Computed values

When hexagonal SrCl<sub>2</sub> [P-62m, No. 189] is calculated with GGA-PBEsol, the highest zone-center phonon frequency of the computed cell is 238.4 cm-1. We ran PW91 on cubic perovskite BaTiO<sub>3</sub> and found that its highest zone-center phonon frequency of the computed cell is 736.2 cm-1. When orthorhombic KLaSi<sub>2</sub>O<sub>6</sub> [Pmn2<sub>1</sub>, No. 31] is calculated with SevenNet-0 (machine-learned potential), the highest zone-center phonon frequency of the computed cell is 1136 cm-1. We ran PET-OMat-S (machine-learned potential) on NaAg2Cu3Cl6 [P31m] and found that its highest zone-center phonon frequency of the computed cell is 228.8 cm-1 and its mixing energy relative to AgCuCl<sub>2</sub> and NaCuCl<sub>2</sub> in the P3m1 structure is -4.927 meV/atom. We ran MACE-MPA-0 (machine-learned potential) on monoclinic Zr<sub>3</sub>GeSi<sub>2</sub>N<sub>8</sub> [Pm, No. 6] and found that its highest zone-center phonon frequency of the computed cell is 755.6 cm-1. We ran MACE-MPA-0 (machine-learned potential) on monoclinic Ge<sub>2</sub>Sb<sub>2</sub>Se<sub>2</sub>S<sub>3</sub> [Cm, No. 8] and found that its highest zone-center phonon frequency of the computed cell is 255.2 cm-1. When MgZn3O4 [Pm-3m] is calculated with rigid-ion Morse (force field), the highest zone-center phonon frequency of the computed cell is 669.2 cm-1 and the mixing energy relative to ZnO and MgO in the Fm-3m structure is 2.578 meV/atom. We ran GGA-PBEsol on rhombohedral KLiBi<sub>2</sub>O<sub>6</sub> [R32, No. 155] and found that its highest zone-center phonon frequency of the computed cell is 642.0 cm-1. We ran GGA-PBE on orthorhombic Ca<sub>2</sub>SnO<sub>4</sub> [Pbam, No. 55] and found that its highest zone-center phonon frequency of the computed cell is 580.5 cm-1. We ran MACE-MPA-0 (machine-learned potential) on orthorhombic Sc<sub>3</sub>AlInN<sub>5</sub> [Imm2, No. 44] and found that its highest zone-center phonon frequency of the computed cell is 629.6 cm-1 and its mixing energy relative to Sc<sub>3</sub>In<sub>2</sub>N<sub>5</sub> and Sc<sub>3</sub>Al<sub>2</sub>N<sub>5</sub> in the Immm structure is 4.925 meV/atom. We ran MACE-MPA-0 (machine-learned potential) on Pb4HfZrSn2O12 [Amm2] and found that its highest zone-center phonon frequency of the computed cell is 768.8 cm-1. When orthorhombic BaSr<sub>3</sub>BiSb [Imm2, No. 44] is calculated with LDA, the highest zone-center phonon frequency of the computed cell is 125.9 cm-1 and the mixing energy relative to Ba<sub>4</sub>BiSb and Sr<sub>4</sub>BiSb in the I4mm structure is 29.49 meV/atom. When NaAgGa2Br8 [Amm2] is calculated with MACE-MPA-0+D3(BJ) (machine-learned potential), the highest zone-center phonon frequency of the computed cell is 266.5 cm-1. When scheelite CaWO<sub>4</sub> is calculated with GGA-PBE, the highest zone-center phonon frequency of the computed cell is 889.4 cm-1. We ran GGA-PBEsol on cubic CsKAgInBr<sub>6</sub> [F-43m, No. 216] and found that its highest zone-center phonon frequency of the computed cell is 175.3 cm-1. When monoclinic Al<sub>2</sub>HfMoO<sub>8</sub> [Cm, No. 8] is calculated with PET-OMat-S+D3(BJ) (machine-learned potential), the highest zone-center phonon frequency of the computed cell is 963.9 cm-1. When tetragonal Rb<sub>2</sub>TeBrCl<sub>5</sub> [I4mm, No. 107] is calculated with r²SCAN, the highest zone-center phonon frequency of the computed cell is 278.8 cm-1. We ran GGA-PBEsol on La2LuYO6 [Pm] and found that its highest zone-center phonon frequency of the computed cell is 546.1 cm-1 and its mixing energy relative to La<sub>3</sub>YO<sub>6</sub> and Lu<sub>3</sub>YO<sub>6</sub> in the Pm structure is 4.724 meV/atom. We ran GGA-PBE on Ir2RhAl3 [P-3m1] and found that its highest zone-center phonon frequency of the computed cell is 324.0 cm-1, its orientationally averaged unscreened plasma frequency is 4.545 eV, its in-plane Drude plasma frequency is 4.551 eV, its intraband plasma energy for polarisation parallel to the c axis is 4.534 eV, its orientationally averaged ρλ figure of merit is 19.70 10⁻¹⁶ Ω m² and its resistivity–mean free path product in the basal plane is 19.68 10⁻¹⁶ Ω m². When orthorhombic AuHgTeI [Pmma, No. 51] is calculated with PET-OMAD-S (machine-learned potential), the highest zone-center phonon frequency of the computed cell is 186.3 cm-1. We ran LDA on cubic GeC<sub>7</sub> [P-43m, No. 215] and found that its highest zone-center phonon frequency of the computed cell is 1238 cm-1 and its mixing energy relative to C and Ge in the Fd-3m structure is 715.2 meV/atom. We ran GGA-PBEsol on an atomically thin sheet of Bi<sub>3</sub>SbO<sub>4</sub>Br<sub>4</sub> and found that its highest zone-center phonon frequency of the computed cell is 519.3 cm-1. We ran rSCAN on CuAu-ordered GaAs<sub>0.5</sub>P<sub>0.5</sub> and found that its highest zone-center phonon frequency of the computed cell is 358.6 cm-1. We ran PET-MAD-S 1.6 (machine-learned potential) on hexagonal CaAgP [P-62m, No. 189] and found that its highest zone-center phonon frequency of the computed cell is 259.5 cm-1.